Simulation summary

* ordered In0.5Ga0.5As, slab cut parallel to the (100) plane, film thickness ca. 12 Å, Miller–Bravais indices {11-20} in the hexagonal parent, Sb substitution at the outermost As positions: HSE06 calculated smallest valence-to-conduction band gap at the same k-point 1.659 eV
* TiTaAl4 in Amm2, orthorhombic, (010) surface, 5.8 Å thick: r2SCAN electron work function 4.3 eV
* IrCo2NiAl4 in P4/mmm, tetragonal, Pd at the Ni position (PdNi), substitution level 1/4: LDA (remark: doubtful: it includes the strain energy of another functional's geometry) energy of substitution -0.2 eV
* In4AsP2N in P-42m, tetragonal: PET-MAD-S 1.6 (machine-learned potential) bulk modulus K 75 GPa